DFT results

compound, system, method, remark, mean distance from C to 2 N neighbours (for the defect's C) [Å], net spin moment [μB]
beta-silicon nitride, "vacancy–C complex (V_N–C_Si), charge state -2, C1 symmetry", r2SCAN meta-GGA, further local modes may be missing, 1.469, 1